DFT results

* Al3InN4 in P2_1, no. 4, point defect Si_N (site 1 of 4), 1 of 16 replaced: LDA (remark: doubtful: it includes the strain energy of another functional's geometry) substitution energy 7.76 eV
* ScRuIn in I4mm, (110) surface, 4.7 Å film: vdW-DF3-opt1 (remark: doubtful: it includes the strain energy of another functional's geometry) surface energy 1.53 J/m2
* Mg2Ge2PSb2As in C2, no. 5: r²SCAN mean electron mass 0.11 m_e
* LaRhCuZn in R3m: PBEsol elastic Debye temperature 239.3 K
* huntite-type Fe3LaB4O12, point defect S_O (site 3 of 3), with 8.33% sulfur: MVS (remark: not the ground state) net spin moment of the cell 15 μB, largest spin moment on one atom 4.210 μB
* Ti2AsPSe8 in C2/m: HLE17 computed band gap 0.00 eV
* TiZr3N4(100) in I4/mmm, no. 139, t_film = 6.7 Å: optB88-vdW work function 2.47 eV
* Ge13Si in R3, no. 146: HSE06 computed widest gap near the Fermi level 0.860 eV, computed gap between filled and empty levels 0.860 eV
* Ni4PdPt4Fe3 in Pm, no. 6, point defect Pd_Fe^{0} (next to 6 Ni, 2 Pd and 4 Pt), pure-element reservoirs, 24-atom supercell: r²SCAN (remark: doubtful: it includes the strain energy of another functional's geometry) defect formation energy 0.78 eV
* PdY2Ge(110) in Amm2, no. 38, t_film = 11.5 Å: PBEsol work function 3.73 eV
* SnTeS4 in C2/m, no. 12, 2D sheet, layer count 1: r²SCAN+D3(BJ) ionization energy 6.11 eV
* Zn4La(110) in Cmcm, no. 63, t_film = 5.3 Å: HISS computed band gap 0.00 eV
* AlCa3Na3Sb4 in P6_3mc, no. 186: PBEsol computed widest gap near the Fermi level 0.354 eV, computed gap between filled and empty levels 0.354 eV
* MnTi6P2 in P-62m, no. 189: PET-OMat-S (machine-learned potential) energy of formation -0.76 eV/atom
* Al4NiCo2(11-20) in R3m, no. 160, t_film = 6.8 Å: AM05 (remark: doubtful: it includes the strain energy of another functional's geometry) surface energy 2.05 J/m2
* NiCu3, (001) film, about 13 Å thick ({10-10} on the underlying hexagonal axes), with Fe for the outermost Cu: r²SCAN work function 4.33 eV